Computed values

| Crystal | Symmetry | Theory | Result |
|---|---|---|---|
| C3 N2 Zr5 | R-3m | r2SCAN | minimum Zr–C interatomic distance 2.29 Å; minimum Zr–N interatomic distance 2.34 Å |
| Ca2CrSbO6 | P21/c | r2SCAN+U | minimum Sb–O interatomic distance 1.98 Å; minimum Cr–O interatomic distance 2.00 Å; minimum Ca–O interatomic distance 2.32 Å |
| ordered Mg0.75Cd0.25Te | P-4m2 | r2SCAN+rVV10 | minimum Mg–Te interatomic distance 2.78 Å; minimum Cd–Te interatomic distance 2.82 Å |
| Ge3As2P | C2/m | r2SCAN+rVV10 | minimum Ge–P interatomic distance 2.34 Å; minimum Ge–As interatomic distance 2.44 Å; shortest Ge–Ge bond length 2.45 Å |
| S5 V3 | P1 | r2SCAN | minimum V–S interatomic distance 2.33 Å |
| Cl14 Cs1 Pa1 | P1 | r2SCAN+rVV10 | shortest Cl–Cl bond length 2.08 Å; minimum Pa–Cl interatomic distance 2.51 Å; minimum Cs–Cl interatomic distance 3.52 Å |
| β-V4As3 | - | r2SCAN | minimum V–As interatomic distance 2.49 Å |
| BaV8O16 | P-1 | r2SCAN | minimum V–O interatomic distance 1.84 Å; minimum Ba–O interatomic distance 2.88 Å |
| B2 Ce1 Ru3 | P6/mmm | r2SCAN | minimum Ru–B interatomic distance 2.19 Å; shortest Ce–Ce bond length 2.99 Å |
| Ag1 Al1 Mg2 Te4 | I-42m | r2SCAN+rVV10 | minimum Al–Te interatomic distance 2.62 Å; minimum Mg–Te interatomic distance 2.78 Å; minimum Ag–Te interatomic distance 2.81 Å |
| HfRuP | P-62m | r2SCAN | minimum Ru–P interatomic distance 2.46 Å; minimum Hf–P interatomic distance 2.66 Å |
| bismuth orthoniobate (BiNbO4) | Cmc21 | r2SCAN | minimum Nb–O interatomic distance 1.85 Å; minimum Bi–O interatomic distance 2.26 Å |
| F1 O5 V3 | Pmn21 | r2SCAN | minimum V–O interatomic distance 1.76 Å; minimum V–F interatomic distance 2.06 Å |
| ordered RbSbSe1.5S0.5 | P1 | r2SCAN+rVV10 | minimum Sb–S interatomic distance 2.42 Å; minimum Sb–Se interatomic distance 2.57 Å; minimum Rb–Se interatomic distance 3.35 Å; minimum Rb–S interatomic distance 3.36 Å |
| Ce2 Cr1 N3 | Immm | r2SCAN | minimum Cr–N interatomic distance 1.92 Å; minimum Ce–N interatomic distance 2.34 Å |
| Li1 O8 Ta3 | C2/c | r2SCAN | minimum Ta–O interatomic distance 1.86 Å; minimum Li–O interatomic distance 2.09 Å |
| La1 Sb1 Sc1 | I4/mmm | r2SCAN+rVV10 | minimum Sc–Sb interatomic distance 3.06 Å; minimum La–Sb interatomic distance 3.30 Å |
| N1 Zr2 | P42/mnm | r2SCAN | minimum Zr–N interatomic distance 2.27 Å |
| rhombohedral ferric fluoride | R-3c | r2SCAN+U | minimum Fe–F interatomic distance 1.93 Å |
| PdTeO3 | C2/m | r2SCAN+rVV10 | minimum Te–O interatomic distance 1.87 Å; minimum Pd–O interatomic distance 2.01 Å |
| Ac2 Ge1 I2 | R-3m | r2SCAN+rVV10 | minimum Ac–Ge interatomic distance 3.19 Å; minimum Ac–I interatomic distance 3.42 Å |
| Te4 V1 W1 | Cm | r2SCAN+rVV10 | minimum V–Te interatomic distance 2.67 Å; minimum W–Te interatomic distance 2.68 Å |
| B3 Ru2 | P63/mmc | r2SCAN | shortest B–B bond length 1.85 Å; minimum Ru–B interatomic distance 2.18 Å |
| rock-salt stannous telluride | - | r2SCAN+rVV10 | minimum Sn–Te interatomic distance 3.16 Å |
| Ag6 Co1 F12 | R-3 | r2SCAN | minimum Co–F interatomic distance 1.84 Å; minimum Ag–F interatomic distance 2.17 Å |
| MnTaTe4 | C2/m | r2SCAN+rVV10 | minimum Mn–Te interatomic distance 2.76 Å; minimum Ta–Te interatomic distance 2.78 Å |
| ordered W0.5Mo0.5O3 | Amm2 | r2SCAN | minimum Mo–O interatomic distance 1.73 Å; minimum W–O interatomic distance 1.76 Å |
| Lu2Ge2O7 | P41212 | r2SCAN | minimum Ge–O interatomic distance 1.74 Å; minimum Lu–O interatomic distance 2.18 Å |
| La1 O5 Ti2 | Pmmn | r2SCAN | minimum Ti–O interatomic distance 1.76 Å; minimum La–O interatomic distance 2.46 Å |
| LaAlSi2 | P-3m1 | r2SCAN | shortest Si–Si bond length 2.41 Å; minimum Al–Si interatomic distance 2.51 Å; minimum La–Si interatomic distance 3.15 Å |
| Ni5 O6 | C2/m | r2SCAN+U | minimum Ni–O interatomic distance 1.88 Å |
| C12H10O2PbS2 | P21/c | r2SCAN+rVV10 | minimum H–O interatomic distance 0.98 Å; minimum H–C interatomic distance 1.08 Å; minimum C–O interatomic distance 1.37 Å; shortest C–C bond length 1.39 Å; minimum C–S interatomic distance 1.77 Å; minimum Pb–S interatomic distance 3.01 Å |